When the reaction Si-C + H2S → Si-SH + H-C of one molecule with one Si-C bond in amorphous SiCN:H dielectric whose H atomic fraction is 39% (represented by Si36N22C28H54) (for one 1.92 Å Si–C bond selected for low transition-state energy, attacked Si coordinated by 2 N and 2 C, leaving C by 1 H and 3 Si, at 93°, 102° and 146° to the breaking bond) is calculated with r2SCAN on r2SCAN+rVV10 geometries (remark: the same calculation in r2SCAN+rVV10 missed its lab check on reaction energies; the glass is a bond-switching model), the ΔE_rxn (vs. free molecule + empty glass, negative = favourable) is -0.29 eV.
We ran r2SCAN on Ni migration by the interstitial mechanism in WSi2 in I4/mmm (remark: not checked against measurements; a lower path may be missing) and found that its migration barrier within the (001) plane is 3.95 eV and its upper-bound activation energy for migration in three dimensions is 4.23 eV.